DFT results

optB88-vdW predicts that TiNbPtSi3 in Amm2 has a density of electronic states g(E) within roughly 0.2 eV on either side of the Fermi level of 0.495 states/eV per atom.
DFT-LDA predicts that Zr2CoAs2 in P63/mmc has a density of electronic states g(E) within roughly 0.2 eV on either side of the Fermi level of 0.617 states/eV per atom and a largest on-site spin moment of 0.331 μ_B.
r2SCAN-L predicts that Ti5In4Ga in P4/mmm (-3% uniaxial strain along [110]) has a density of electronic states g(E) within roughly 0.2 eV on either side of the Fermi level of 0.775 states/eV per atom.
HSE03+SOC gives AuSi4P2 in C2/m a density of electronic states g(E) within roughly 0.2 eV on either side of the Fermi level of 0.248 states/eV per atom.
SCAN gives NiAuSn4 in P4/mmm (at the lattice parameters of NiAuIn4) a density of electronic states g(E) within roughly 0.2 eV on either side of the Fermi level of 0.358 states/eV per atom.
vdW-DF2 gives W2HfS5Te in P3m1 a density of electronic states g(E) within roughly 0.2 eV on either side of the Fermi level of 0.184 states/eV per atom.
r2SCAN meta-GGA gives Y3ZnN in P4/mmm a density of electronic states g(E) within roughly 0.2 eV on either side of the Fermi level of 0.886 states/eV per atom.
HSE06 hybrid DFT predicts that A15 V3Sn (-2.4% axial strain in the [111] direction) has a density of electronic states g(E) within roughly 0.2 eV on either side of the Fermi level of 0.816 states/eV per atom, an elastic strain energy of 0.970 meV per atom and a uniaxial stress (tension positive) of -1.302 GPa.